gaseous InMe3(OMe2), name: (dimethyl ether)trimethylindium / B2GP-PLYP-D3(BJ)//ωB97X-D3(BJ) (remark: not checked against measurements; the ion is at best metastable; a dipole-bound anion wouldn't show in this basis) / adiabatic electron affinity (optimised anion fragmented but still loosely held together): -0.18 eV
isolated neutral Mg–Mn atom pair, state: lowest found, energy reference: free atoms / scalar-relativistic Hartree-Fock (remark: not checked against measurements) / energy relative to the separated atoms at R = 2.8 Å: 0.496 eV / energy relative to the separated atoms at R = 3 Å: 0.303 eV
N interstitial in a stack of amorphous SiO2 between two TaN(001) electrodes with 4.0 more O per nm², at interface 1, 2.0 Å away from the last atomic plane of the electrode, 8.0×10¹³ cm⁻² / r2SCAN (remark: one site in one model; includes a wider rearrangement of the stack; not checked against measurements) / E_form (EF = electrode Fermi level, μ referenced to molecular N2): -0.51 eV
O/Cu(111) with 27.3 O atoms nm⁻² adsorbed on the originally clean surface, reaction H2O(g) → O(surface) + H2(g), lateral cell area of 0.66 nm² / RPBE//r2SCAN+rVV10 (remark: r2SCAN+rVV10 missed its lab check; a rebuilt layer, which a real surface needn't reach) / mean reaction energy between zero coverage and this coverage: 1.49 eV